Computed values

compound; system; functional; remark; result
bare W(110); "reaction HfCl4 → HfCl3* + Cl* at a full inhibitor layer of butylsilane (bound by SiH3(nBu) → SiC4H11* + ½ H2; 4.7 per nm²), less one molecule per cell,, 1.48 nm² cell, gas at 10 Pa"; transition-state theory on r2SCAN+rVV10; "not checked against measurements; from a constrained structure, not a true saddle; the reference layer relaxed to a lower form; the top may be a constrained point on the way into the layer; with estimated vibrations"; "log10 of the prefactor of the reaction from the adsorbed state in s⁻¹ (250 °C) 12.1; log10 of the rate constant of the reaction from the adsorbed state in s⁻¹ (250 °C) 5.6"
TiN(100) (clean surface); "reaction Ru(acac)2(CO)2 → C12H13O6Ru* + H* (by C-H scission, with the H going to the surface's N; Ru(acac)2(CO)2 = bis(acetylacetonato)dicarbonylruthenium) at a full inhibitor layer of aniline (bound by aniline → C6H6N* + ½ H2; 4.5 per nm²), less one molecule per cell,, 1.78 nm² cell, gas at 10 Pa"; transition-state theory on r2SCAN+rVV10; "not checked against measurements; an unconfirmed saddle; with estimated vibrations"; "log10 of the prefactor of the reaction from the adsorbed state in s⁻¹ (250 °C) 9.7; log10 of the rate constant of the reaction from the adsorbed state in s⁻¹ (250 °C) -7.3"
amorphous HfO2 with 6.7 OH per nm²; "reaction [C5H7O2]* + MoCl5 → Cl* + [C5H7O2]MoCl4* at a full inhibitor layer of acetylacetone (enol) (bound by Hacac + OH* → C5H7O2* + H2O; 3.3 per nm²), 1.19 nm² cell, gas at 10 Pa"; transition-state theory on r2SCAN+rVV10; "not checked against measurements; an electron may have moved between the precursor and the surface; one patch of a glass that a learned potential made; the adsorbed precursor is ionized, so this holds only at about one per cell; with estimated vibrations"; "log10 of the prefactor of the reaction from the adsorbed state in s⁻¹ (400 °C) 10.5; log10 of the rate constant of the reaction from the adsorbed state in s⁻¹ (400 °C) -0.1"
bare Ru(0001) slab; reaction imidazole → N2C3H3* + H* (by N-H scission), 1.01 nm² cell, gas at 10 Pa; transition-state theory on r2SCAN+rVV10; "this method missed its lab check on sticking probabilities; with estimated vibrations"; "log10 of the prefactor of the reaction from the adsorbed state in s⁻¹ (250 °C) 13.9; log10 of the rate constant of the reaction from the adsorbed state in s⁻¹ (250 °C) 7.3"
bare Co(0001) slab; reaction Ru(acac)2(CO)2 → Ru(acac)(CO)2* + acac* (Ru(acac)2(CO)2 = bis(acetylacetonato)dicarbonylruthenium), 1.47 nm² cell, gas at 10 Pa; transition-state theory on r2SCAN+rVV10; "this method missed its lab check on sticking probabilities; a higher saddle may lie on the way; crowded by its periodic images; the adsorbed molecule has a nearly broken bond"; "log10 of the prefactor of the reaction from the adsorbed state in s⁻¹ (250 °C) 13.9; log10 of the rate constant of the reaction from the adsorbed state in s⁻¹ (250 °C) 4.1"
wurtzite-structure (B4) CoO(0001) with 5.7 bridging OH per nm², standing in for the native oxide of cobalt; reaction O-H* + Mo(C6H6)2 → O-Mo(C6H6)(C6H6·H)*, 1.40 nm² cell, gas at 10 Pa; transition-state theory on r2SCAN+rVV10; "this method missed its lab check on sticking probabilities; a lower path may exist; with estimated vibrations"; "log10 of the prefactor of the reaction from the adsorbed state in s⁻¹ (250 °C) 12.9; log10 of the rate constant of the reaction from the adsorbed state in s⁻¹ (250 °C) -2.1"
hydroxylated monoclinic ZrO2(-111) with 4.5 bridging OH nm⁻²; "reaction [C6H5N]H* + Zr(NMe2)4 → [C6H5N]Zr(NMe2)3* + HNMe2 (Zr(NMe2)4 = tetrakis(dimethylamido)zirconium) at a full inhibitor layer of aniline (bound by aniline + OH* → C6H6N* + H2O; 2.3 per nm²), less one molecule per cell,, 1.33 nm² cell, gas at 10 Pa"; transition-state theory on r2SCAN+rVV10; "not checked against measurements; with estimated vibrations"; "log10 of the prefactor of the reaction from the adsorbed state in s⁻¹ (250 °C) 13.1; log10 of the rate constant of the reaction from the adsorbed state in s⁻¹ (250 °C) 1.1"
a-SiO2 (4.1 OH/nm²); "reaction O-H* + MoO2Cl2 → O-MoO2Cl* + HCl at a full inhibitor layer of phenylphosphonic acid (bound by PhPO3H2 + OH* → PC6H6O3* + H2O; 3.4 per nm²), less one molecule per cell,, 1.45 nm² cell, gas at 10 Pa"; transition-state theory on r2SCAN+rVV10; "not checked against measurements; one patch of a glass that a learned potential made; the slab has a lower form; with estimated vibrations"; "log10 of the prefactor of the reaction from the adsorbed state in s⁻¹ (400 °C) 13.2; log10 of the rate constant of the reaction from the adsorbed state in s⁻¹ (400 °C) 3.0"
bare Cu(111) slab; "reaction Hf(NMe2)4 → Hf(NMe2)3* + NMe2* (Hf(NMe2)4 = tetrakis(dimethylamido)hafnium) at a full inhibitor layer of butyltrihydroxysilane (bound by Si(nBu)(OH)3 → SiC4H11O3* + ½ H2; 5.4 per nm²), 1.48 nm² cell, gas at 10 Pa"; transition-state theory on r2SCAN+rVV10; "not checked against measurements; a surface atom is drawn up, over an unknown barrier; from a constrained structure, not a true saddle; its electronic state is in doubt; the reference layer relaxed to a lower form; with estimated vibrations"; "log10 of the prefactor of the reaction from the adsorbed state in s⁻¹ (250 °C) 9.9; log10 of the rate constant of the reaction from the adsorbed state in s⁻¹ (250 °C) -28.3"
Ge(100)-(2×1):H with one H per dimer atom; reaction Ge-H* + MoO2Cl2 → Ge-MoO2Cl* + HCl, 1.28 nm² cell, gas at 10 Pa; transition-state theory on r2SCAN+rVV10; "this method missed its lab check on sticking probabilities; with estimated vibrations"; "log10 of the prefactor of the reaction from the adsorbed state in s⁻¹ (250 °C) 12.8; log10 of the rate constant of the reaction from the adsorbed state in s⁻¹ (250 °C) 2.6"
β-Si3N4(0001) (surface groups per nm²: 6.0 Si-H, 6.0 NH); reaction Si-H* + Hf(NMe2)4 → Si-NMe2* + HfH(NMe2)3 (Hf(NMe2)4 = tetrakis(dimethylamido)hafnium), 1.50 nm² cell, gas at 10 Pa; transition-state theory on r2SCAN+rVV10; "this method missed its lab check on sticking probabilities; with estimated vibrations"; "log10 of the prefactor of the reaction from the adsorbed state in s⁻¹ (250 °C) 10.0; log10 of the rate constant of the reaction from the adsorbed state in s⁻¹ (250 °C) -2.9"
bare Mo(110) slab; "reaction [C6H17N2Si]* + Mo(CO)6 → [C6H17N2Si]Mo(CO)5* + CO at a full inhibitor layer of bis(dimethylamino)dimethylsilane (bound by SiMe2(NMe2)2 → SiC6H17N2* + ½ H2; 2.0 per nm²), 1.54 nm² cell, gas at 10 Pa"; transition-state theory on r2SCAN+rVV10; "not checked against measurements; an unconfirmed saddle; other bonds change too; with estimated vibrations"; "log10 of the prefactor of the reaction from the adsorbed state in s⁻¹ (250 °C) 9.0; log10 of the rate constant of the reaction from the adsorbed state in s⁻¹ (250 °C) -9.5"
a-Al2O3 (7.2 OH/nm²); "reaction [C8H11O2Si]* + Mo(CO)6 → [C8H11O2Si]Mo(CO)5* + CO at a full inhibitor layer of trimethoxy(phenyl)silane (bound by SiPh(OMe)3 + H* → SiC8H11O2* + CH4O; 1.8 per nm²), less one molecule per cell,, 1.11 nm² cell, gas at 10 Pa"; transition-state theory on r2SCAN+rVV10; "not checked against measurements; one patch of a glass that a learned potential made; the slab has a lower form; with estimated vibrations"; "log10 of the prefactor of the reaction from the adsorbed state in s⁻¹ (250 °C) 13.0; log10 of the rate constant of the reaction from the adsorbed state in s⁻¹ (250 °C) -1.1"
clean NiSi(010) (Pnma setting, b the shortest axis); "reaction MoO2Cl2 → MoO2Cl* + Cl* at a full inhibitor layer of butanethiol (bound by BuSH → C4H9S* + H*; 4.4 per nm²), less one molecule per cell,, 1.13 nm² cell, gas at 10 Pa"; transition-state theory on r2SCAN+rVV10; "not checked against measurements; from a constrained structure, not a true saddle; the reference layer relaxed to a lower form; the slab has a lower form; the top may be a constrained point on the way into the layer; with estimated vibrations"; "log10 of the prefactor of the reaction from the adsorbed state in s⁻¹ (400 °C) 12.2; log10 of the rate constant of the reaction from the adsorbed state in s⁻¹ (400 °C) 10.5"
amorphous WO3 with 4.1 OH per nm² (a model of tungsten's native oxide); reaction O-H* + Ru(PhEt)(Et-chd) → O-Ru(PhEt)(Et-chd·H)* (Ru(PhEt)(Et-chd) = (1-ethyl-1,4-cyclohexadiene)(ethylbenzene)ruthenium), 1.46 nm² cell, gas at 10 Pa; transition-state theory on r2SCAN+rVV10; "this method missed its lab check on sticking probabilities; a higher saddle may lie on the way; a lower path may exist; an electron probably moves on adsorption; an upper limit; crowded by its periodic images; one patch of a glass that a learned potential made; the adsorbed molecule is an ion; with estimated vibrations"; "log10 of the prefactor of the reaction from the adsorbed state in s⁻¹ (250 °C) 12.1; log10 of the rate constant of the reaction from the adsorbed state in s⁻¹ (250 °C) 0.6"
disordered RuO2 on Ru(0001) with an OH density of 3.8 nm⁻² (ruthenium native-oxide model); "reaction [C4H9S]* + Ru(tmm)(CO)3 → [C4H9S]Ru(tmm)(CO)2* + CO (Ru(tmm)(CO)3 = tricarbonyl(trimethylenemethane)ruthenium) at a full inhibitor layer of butanethiol (bound by BuSH + OH* → C4H9S* + H2O; 3.8 per nm²), 1.57 nm² cell, gas at 10 Pa"; transition-state theory on r2SCAN+rVV10; "not checked against measurements; one patch of a glass that a learned potential made; with estimated vibrations"; log10 of the prefactor of the reaction from the adsorbed state in s⁻¹ (250 °C) 12.8
a-Ta2O5 (4.7 OH/nm²); reaction O-H* + SiMe3(NMe2) → O-SiMe3* + HNMe2 (SiMe3(NMe2) = (dimethylamino)trimethylsilane), 1.27 nm² cell, gas at 10 Pa; transition-state theory on r2SCAN+rVV10; "this method missed its lab check on sticking probabilities; a lower path may exist; one patch of a glass that a learned potential made; the slab has a lower form"; "log10 of the prefactor of the reaction from the adsorbed state in s⁻¹ (250 °C) 12.8; log10 of the rate constant of the reaction from the adsorbed state in s⁻¹ (250 °C) 7.0; log10 of the reverse rate constant in s⁻¹ (250 °C) 1.7; log10 of the reaction probability per collision (250 °C) -1.5"
amorphous MoO3 with 4.1 OH per nm² (a model of molybdenum's native oxide); "reaction Hf(MeCp)2Me2 → C14H19Hf* + H* (by C-H scission; Hf(MeCp)2Me2 = dimethylbis(methylcyclopentadienyl)hafnium), 1.46 nm² cell, gas at 10 Pa"; transition-state theory on r2SCAN+rVV10; "this method missed its lab check on sticking probabilities; a higher saddle may lie on the way; an unconfirmed saddle; an upper limit; one patch of a glass that a learned potential made; with estimated vibrations"; "log10 of the prefactor of the reaction from the adsorbed state in s⁻¹ (250 °C) 12.0; log10 of the rate constant of the reaction from the adsorbed state in s⁻¹ (250 °C) -5.1"
Si0.5Ge0.5(100) surface in which each Si–Ge dimer has OH on Si and H on Ge, with the OH alternating between the two sides of the row; reaction MoOCl4 → MoOCl3* + Cl* (opening one of the surface's Si-Ge bonds), 1.22 nm² cell, gas at 10 Pa; transition-state theory on r2SCAN+rVV10; "this method missed its lab check on sticking probabilities; a lower path may exist; an electron probably moves on adsorption; one random arrangement of the alloy; the saddle covers only part of the step; the saddle may be that of another motion; with estimated vibrations"; "log10 of the prefactor of the reaction from the adsorbed state in s⁻¹ (250 °C) 12.1; log10 of the rate constant of the reaction from the adsorbed state in s⁻¹ (250 °C) 0.0"